r²SCAN on HSE06 geometries gives the (Li_Al + Sc_Al) complex in wurtzite AlN (charge 0, spin 1, about Cs symmetry, nucleus: N with 4 Al at 1.88 to 1.90 Å, 2.92 Å from the atom with the most spin, mean of 2 alike) a ¹⁴N nuclear quadrupole coupling constant of 0.12 MHz and a spin density integrated over the atom's Voronoi cell of 0.043 electrons.